DFT results

Q: What does transition-state theory on r2SCAN-D4//PBE0-D3(BJ) give for the gas-phase reaction InEt3 + H2O → InEt2(OH) + C2H6 (remark: not checked against measurements; the barrier from the reactants' complex may be much higher)?
A: The log10 of the reaction frequency per molecule (s⁻¹) in 100 Pa of co-reactant at 200 °C is 0.6, the log10 of the reaction frequency per molecule (s⁻¹) in 100 Pa of co-reactant at 300 °C is 0.9 and the log10 of the reaction frequency per molecule (s⁻¹) in 100 Pa of co-reactant at 400 °C is 1.2.

Task: estimate the transition-state theory on ωB97M(2)//PBE0-D3(BJ) result for the gas-phase reaction Mo(OEt)6 + H2O → Mo(OH)(OEt)5 + EtOH (remark: not checked against measurements; the barrier from the reactants' complex may be much higher).
Answer: log10 of the reaction frequency per molecule (s⁻¹) in 100 Pa of co-reactant at 200 °C -5.5, log10 of the reaction frequency per molecule (s⁻¹) in 100 Pa of co-reactant at 300 °C -4.3 and log10 of the reaction frequency per molecule (s⁻¹) in 100 Pa of co-reactant at 400 °C -3.4